First-principles data

a single gas-phase pair of neutral Mg and K atoms (head-on approach along the lowest potential curve found, at the stated c.m. energy) was studied in scalar-relativistic CCSD(T) (remark: not checked against measurements), where its minimum approach distance at an energy of 1 eV equals 2.628 angstrom, its minimum approach distance at an energy of 3 eV equals 2.139 angstrom, its minimum approach distance at an energy of 10 eV equals 1.598 angstrom, its minimum approach distance at an energy of 30 eV equals 1.254 angstrom, its minimum approach distance at an energy of 100 eV equals 0.905 angstrom and its minimum approach distance at an energy of 300 eV equals 0.626 angstrom. F on O's site in Si2N2O (Cmc21) (in its lowest form at each charge) was studied in hybrid DFT (HSE06) (remark: not checked against measurements), where its charge-state -1 relaxation volume, Fermi level pinned to the valence band edge equals -3.7 Å3, its relaxation volume for q = -1, EF at the CBM equals -13.0 Å3, its dΔE_f/dε for (001) in-plane biaxial strain (positive in tension), q = -1, εF = 0 at the VBM equals 124 meV/% and its slope of defect formation energy vs. tensile strain, uniaxial stress along [100], charge -1, Fermi level at the valence band edge equals 82 meV/%. In on pristine free-standing 1L h-BN (single atom) was studied in RPBE on r2SCAN+rVV10 geometries (remark: the same calculation in r2SCAN+rVV10 missed its lab check), where its binding energy at the most stable site, relative to the free atom (positive = bound) equals -0.10 eV and its energy at the top of the pass-through barrier, relative to the atom far from the sheet equals 8.84 eV. The O_i-O_i complex in alpha-Al2O3 (charge -1, spin 1/2, about C1 symmetry, nucleus: O with 3 Al at 1.85 to 1.91 Å and 1 O at 1.90 Å, part of the defect and with the most spin) was studied in hybrid DFT (HSE06) (remark: this charge is never the stable one), where its ¹⁷O isotropic hyperfine coupling constant equals -42.5 MHz, its electron–nuclear dipolar coupling constant T for ¹⁷O (A∥ = A_iso + 2T) equals -83.2 MHz, its electric quadrupole interaction constant eQV_zz/h of O-17 equals -7.06 MHz, its η equals 0.48, its Voronoi spin population of the atom equals 0.472 electrons and its s-orbital spin population in the atom's PAW sphere equals 0.008 electrons. Within hybrid DFT (HSE06), Pd_Hf in ferroelectric orthorhombic HfO2 (remark: less sure for a partly filled d or f shell; the host's gap may be too narrow) is found to have a triple acceptor level (3-/2-) above Ev of 3.92 eV, a triple acceptor level (3-/2-) below Ec of 2.16 eV, a transition level (4-/3-) above Ev of 4.57 eV and a transition level (4-/3-) below Ec of 1.51 eV. Within hybrid DFT (HSE06), Si_db (back-bonded to two Si and one O) in the vicinity of the interface of HfO2/SiO2 on a Si(001) substrate (model no. 2) (0.6 Å into the silicon from its upper (001) interface with SiO2 (interface 1)) (remark: one site in one model; this method failed its lab check) is found to have a Fermi energy relative to the Si VBM at which charge states +1 and 0 are equally stable of 0.25 eV, a trap depth below the Si conduction band, +1/0 transition of 0.88 eV, a +1/0 CTL referenced to the VBM of amorphous SiO2 of 4.21 eV, an E_CBM(a-SiO2) − ε(+1/0) of 3.26 eV, a +1/0 CTL referenced to the VBM of amorphous HfO2 of 3.57 eV and an E_CBM(a-HfO2) − ε(+1/0) of 1.98 eV. Within BEEF-vdW + harmonic transition-state theory on rescaled rev-vdW-DF2 geometries and vibrations, N migration toward the interior of Al3Sc at its Al/Sc-terminated (111) facet (θ_N = 1.1 atoms/nm², lowest surface minimum → lowest subsurface minimum ≤ 2.15 Å deep) (remark: not checked against measurements) is found to have a log10 of the rate coefficient in 1/s at 200 °C of 7.9, a log10 of the rate coefficient in 1/s at 300 °C of 8.8 and a log10 of the rate coefficient in 1/s at 400 °C of 9.4. Adsorbed atomic Cl on the (111) surface of Ag (Fm-3m) (unreconstructed, with the A step (close-packed, with a square microfacet), on the vicinal (557) surface with terraces 14.1 Å wide, one Cl per 8.6 Å of step, with Cl at the step, in an hcp hollow, bonded to 2 Ag of the terrace and 1 Ag of the step's foot) was studied in DFT (PBEsol) (remark: not checked against measurements; on a coarse k-mesh; may be a saddle), where its energy relative to the most stable step site equals 0.26 eV. Within optB88-vdW//r2SCAN+rVV10, the reaction PH3 → PH2* + H* on bare Si(100), with buckled dimers (p(2×2)) (1.18 nm² cell) (remark: not checked against measurements) is found to have a reaction energy before product desorption, relative to the separated reactants of -1.94 eV. the reaction Al(CH3)(Cp)* → Al(Cp)* + CH3* on Al/Rh-terminated RhAl(110) was studied in harmonic transition-state theory on r2SCAN+rVV10//rev-vdW-DF2 (remark: the same calculation in rev-vdW-DF2 missed its lab check on barriers), where its log10 of the rate constant of the forward reaction in s⁻¹ at 200 °C equals -0.6, its log10 of the rate constant of the forward reaction in s⁻¹ at 300 °C equals 2.0, its log10 of the rate constant of the forward reaction in s⁻¹ at 400 °C equals 3.8 and its log10(k_rev/s⁻¹) at 300 °C, per site at unit coverages equals 3.1. the Σ51 (551)[1-10] symmetric tilt grain boundary in fluorite NiSi2 was studied in DFT (r2SCAN) (remark: not checked against measurements), where its specific grain boundary energy equals 0.737 J/m^2 and its V_exc per unit area equals 0.25 angstrom. Within rev-vdW-DF2, SiHF(ads) → SiH(ads) + F(ads) on Si-terminated CoSi2(111) (remark: not checked against measurements) is found to have a reaction energy for separately adsorbed reactants and products of 0.18 eV.